DFT results

crystal & symmetry & system & theory & result \\
\hline
rock-salt BaS & Fm-3m & +1.5% biaxial strain in the (111) plane & revPBE & hole effective mass m$_h$* harmonically averaged over directions 0.628 m_e; E$_{strained}$ − E$_{unstrained}$ 3.210 meV/atom; ⟨σ$_∥$⟩ (tension positive) 0.986 GPa \\
rutile SnO$_2$ & - & +1.5% isotropic strain within the (001) plane & mBJ & hole effective mass m$_h$* harmonically averaged over directions 1.779 m_e \\